First-principles data

rev-vdW-DF2 run on Ru(0001) with adsorbed CH3CC finished: net Bader charge on the adsorbate = -0.70 e, work function change on adsorption (one adsorbate per 1.02 nm²) = -0.41 eV, highest harmonic wavenumber of the adsorbate = 3016 cm-1